Formula & Symmetry & Theory & Remark & ΔE$_{f}$ [eV atom⁻¹] \\
\hline
orthorhombic W$_{3}$TaN$_{4}$ & No. 38 & DFT (LDA) & doubtful: it includes the strain energy of another functional's geometry & -0.8 \\
orthorhombic Ir$_{2}$MoTi$_{3}$ & No. 65 & DFT-r2SCAN & - & -0.8 \\